First-principles data

TiSi2 on GaN(0001)
functional: r2SCAN
γ_int: 0.62 J/m2

InAs(001) with a Pb overlayer
functional: r2SCAN
γ_int: 0.46 J/m2

Si(110) with a CoSi overlayer, with segregated Ag
functional: r2SCAN
γ_int: 1.65 J/m2

InGaP2(001) with a Ti3Ga overlayer
functional: r2SCAN
γ_int: -0.28 J/m2

Si(111) with a PdSb2 overlayer
functional: r2SCAN
γ_int: 0.65 J/m2

GaN(10-10) with a V overlayer
functional: r2SCAN
γ_int: -0.01 J/m2

O-terminated diamond(110) with a Ca5Au2 overlayer
functional: r2SCAN
γ_int: -2.01 J/m2

Ge(001) with an AuSn overlayer
functional: r2SCAN
γ_int: 0.72 J/m2

Ga on Ge(111)
functional: r2SCAN
γ_int: 0.56 J/m2

InGaAs2(110) with a V overlayer
functional: r2SCAN
γ_int: 0.08 J/m2

Ga2AsSb(110) with an Au overlayer
functional: r2SCAN
γ_int: 0.39 J/m2

β-Ga2O3(001) with a TaPd3 overlayer
functional: r2SCAN
γ_int: 1.45 J/m2